Q: What does DFT (r2SCAN) give for an O atom (bonded to 1 In and 3 Zn; 2.42 Å from the defect) at an O vacancy (charge 0; the missing O was bonded to 2 In and 1 Zn; nearest metals In at 1.8 Å, In at 1.8 Å, Zn at 2.9 Å, Zn at 3.4 Å and Ga at 3.6 Å) in amorphous form of InGaZnO₄ (remark: such values missed their lab check; a learned potential made the glass; the sign means little, as η is near 1)?
A: The oxygen-17 quadrupolar coupling C_Q is -2.54 MHz and the electric-field-gradient (EFG) asymmetry η is 0.98.